triclinic C₁₈H₁₀O₃S₃ (No. 2) by HSE06 -> calculated band gap 1.9 eV
KTlCaCl4 (I4mm) by r2SCAN + SOC -> SOC-induced valence-band spin splitting 22 meV, CB spin splitting 59 meV, SOC-induced spin-splitting parameter α (conduction band) 0.37 eV Å
Ta6CN2 (P-31m) by r2SCAN -> average Bader volume of Ta 15.1 Å³, average Bader volume of C 10.8 Å³, average Bader volume of N 9.8 Å³
tetragonal La₂MnO₂Se₂ (No. 115) by r2SCAN -> closest La–O contact distance 2.37 Å, closest Mn–Se contact distance 2.54 Å
rhombohedral ZrNi₄Ga₂Al (No. 166) by r2SCAN -> electronic density of states at the Fermi level N(E_F) 0.60 per eV per atom
rhombohedral Y₄Mg₃Al (No. 166) by r2SCAN -> atomic volume 26 Å^3/atom
trigonal RbAu₃S₂ (No. 164) by r2SCAN+rVV10 -> atomic volume 26 Å^3/atom
orthorhombic Ta₃MnRu₂ (No. 65) by r2SCAN -> mean Bader charge on tantalum atoms 1.01 e, mean Bader charge on manganese atoms -0.50 e, mean Bader charge on ruthenium atoms -1.27 e
rhombohedral Ca₃Bi₂Te₆ (No. 166) by HSE06 + SOC -> effective mass of holes m_h along the highest-mass direction 7.8 m₀, m_h* (DOS) 0.33 m₀, N_v at 300 K 4.8e+18 cm⁻³
Cu6InGe (P-6m2) by r2SCAN -> real permittivity ε′ at 633 nm -15, imaginary part of the relative permittivity at 633 nm 16
tetragonal Cs₂CuZnCl₆ (No. 139) by r2SCAN+U+rVV10 -> formation enthalpy -1.6 eV atom⁻¹
Sr2PtN2 (I4/mmm) by HSE06 -> calculated band gap 1.2 eV
AgZn5Al6 (Cmmm) by r2SCAN -> CIELAB lightness L* 90, color coordinate a* 2, color parameter b* -5, CIELAB chroma C* 5
orthorhombic Nb₅Rh₆Ga (No. 71) by r2SCAN -> real permittivity ε′ at 633 nm 0.30, imaginary part of the relative permittivity at 633 nm 30
hexagonal Nd₃TiSb₅ (No. 193) by r2SCAN+rVV10 -> unscreened plasma energy of the conduction electrons 3.31 eV, minimum Drude plasma frequency over polarization directions 2.16 eV, lowest plasmon energy ħω_pl 15.15 eV, total solar absorptance of an opaque surface 48 %, T_lum (film thickness 10 nm) 24 %, hyperbolic bandwidth 0.00 eV
cubic HfNiPdIn (No. 216) by r2SCAN -> N(E_F) with SOC 0.61 per eV per atom